DFT results

| compound | symmetry | system | functional | result |
|---|---|---|---|---|
| CsAgAu2Se2 | C2/m | -0.8% biaxial strain in the (001) plane | PBEsol | hole eff. mass (directional harmonic avg.) 0.411 m₀; strain energy per atom 0.254 meV per atom; direction-averaged in-plane stress σ_ip (positive for tension) -0.168 GPa |
| CoNiZnO4 | Imma | at 2.5 GPa | BEEF-vdW | density of electronic states g(E) within roughly 0.4 eV on either side of the Fermi level 0.315 states/eV per atom; spin polarisation in the vicinity of the Fermi level 78.35 %; maximum local spin moment 0.822 Bohr magnetons |